{"compound": "a bilayer of MoSiGeN4 (N-Ge-N-Mo-N-Si-N from the bottom) on MoSiGeN4 (N-Si-N-Mo-N-Ge-N from the bottom) in AbBcBbA BcCaCcB stacking", "system": "sites lettered from the bottom, anions in capitals", "method": "DFT (LDA)", "remark": "not checked against measurements", "absolute VBM position (referenced to the vacuum above) [eV]": -5.208, "EC − E_vac,top [eV]": -4.037}
{"compound": "Ta(CH₃O)₄(OH) + H₂O → Ta(CH₃O)₃(OH)₂ + CH₃OH (gas-phase protonolysis)", "method": "ωB97X-D3(BJ)", "reacting Ta-O bond length in reactant 1 [Å]": 1.90, "Mayer bond order of the reacting Ta-O bond in the first reactant": 1.09, "Ta Hirshfeld charge (first reactant) [e]": 0.87, "length of the reacting H–O bond in the second reactant [Å]": 0.96, "second-reactant Mayer bond order for the H–O bond that undergoes reaction": 1.00}
{"compound": "a-In-Zn-O (cation ratio In:Zn = 5:1)", "system": "Zn atom (bonded to 4 O; 2.25 Å from the defect) at interstitial H (charge -1; as H on metal; nearest metals In at 1.8 Å, In at 1.9 Å, Zn at 2.2 Å, Zn at 3.5 Å and In at 3.5 Å)", "method": "LAK on r²SCAN geometries", "remark": "such values missed their lab check; a learned potential made the glass; usually not the lowest form at this charge", "⁶⁷Zn C_Q [MHz]": 21.7}
{"compound": "a-In-Ga-O (cation ratio In:Ga = 1:1)", "system": "Ga atom (neighbours O at 1.81, 1.83, 1.85 and 1.87 Å; nearest metal Ga at 2.95 Å; 2.35 Å from the defect) at interstitial H (charge +1; as a hydroxyl; nearest metals Ga at 2.3 Å, Ga at 2.4 Å, Ga at 2.7 Å, Ga at 2.8 Å and In at 2.9 Å)", "method": "r²SCAN ΔSCF", "remark": "not checked against measurements; a learned potential made the glass; without the cell's charged background, about 0.2 eV higher per unit of positive charge", "Ga 2p XPS binding energy shift vs. the mean over Ga atoms in the defect-free film [eV]": 0.72}
{"compound": "aqueous cleavage of the Ge-O bond of GeH2(GeH3)-OH (a cluster model of germanium) by HF with H3O⁺", "system": "extra explicit H2O: 3, etchant: 1 mol/L, preassociated, mechanism: associative", "method": "ωB97M-V/SMD//B3LYP-D4", "remark": "this method missed its lab check; the change with temperature is unreliable; rough, as its top isn't a saddle", "Gibbs free energy of activation ΔG‡ at 80 °C for the greatest climb from the reactants or any previously reached minimum [kJ mol⁻¹]": 19.7, "base-10 logarithm of the per-bond Eyring rate in s⁻¹ at 80 °C and a pre-associated etchant concentration of 1 mol L⁻¹": 10.0}
{"compound": "single hafnium adatom at an A-type step, with its square microfacet, on Ag(111)", "method": "RPBE", "remark": "the same calculation in r2SCAN+rVV10 missed its lab check on metal adatoms; the adatom is metastable, as it's lower once it enters or rearranges the surface", "step-foot adsorption energy, E_ads = E(slab+atom) − E(slab) − E(atom) [eV]": -3.449}
{"compound": "free-standing La₂O₃ (011̄1) thin film of 6 cation layers (hexagonal, P-3m1)", "system": "each face with 3 O swapped for 2 N, 1 times, per 55 Å² cell, 2 × 1 lateral supercell, indexing cell 3.9 × 3.9 × 6.1 Å", "method": "r²SCAN+rVV10", "remark": "not checked against measurements", "effective coordination number in cation layer 1 from the surface, averaged over both faces": 4.5, "effective coordination number in cation layer 2 from the surface, averaged over both faces": 6.1, "effective coordination number in cation layer 3 from the surface, averaged over both faces": 5.9}
{"compound": "Ge(100)-(2×1), with one H on each dimer atom", "system": "band of the N-C stretch of CH2 bonded to C and N (mixed with the rock of CH3 bonded to N; the higher in wavenumber of 2 such; one mode per cell) at the reacting site after the step Ge-H* + Hf(NEtMe)4 → Ge-Hf(NEtMe)3* + HNEtMe, 1.3 nm² cell", "method": "rev-vdW-DF2", "remark": "the product may have lower forms", "average length of the stretching bonds [Å]": 1.452}